Q: What does MACE-MPA-0 (machine-learned potential) give for LiZn2ScO4 in I-42m, #121?
A: The lowest zone-center optical phonon frequency (negative if imaginary) is 140.9 cm⁻¹.

Q: What does DFT-r2SCAN give for Ga4AlP5 in I-4?
A: The lowest zone-center optical phonon frequency (negative if imaginary) is 120.4 cm⁻¹.